Calculated properties

PBEsol with a finer k-mesh on r2SCAN+rVV10 geometries run on ferroelectric Pca2_1 HfO2(001) film sandwiched between Mo(110) electrodes under short-circuit conditions, 8 cation planes thick, bcc Mo strained to fit the film, abrupt single-domain model, polarization counted from cubic fluorite, with 1 O removed for each outermost cation at its top interface, polarized toward the top interface (remark: not checked against measurements; an energy is sensitive to the k-mesh; includes any change in the interface's reconstruction) finished: energy relative to the stoichiometric interface (O2 reference at 0 K, uncorrected) = 4.60 eV per O removed